Calculated properties

HSE06 (partly with r²SCAN force constants) + T-matrix and Boltzmann transport run on gallium monoarsenide, Nb_Ga, neutral charge state, spin moment 2 μ_B, defect density 1×10²⁰ cm⁻³, within the RTA at 300 K (remark: the same calculation in r2SCAN missed its lab check; leaves out scattering by the defect's spin or reorientation; from a small supercell, whose images affect the defect strongly) finished: frequency at which the cumulative κ_L reaches 50% of its total = 1.6 THz, Λ_ph at 50% cumulative κ_ph = 180 nm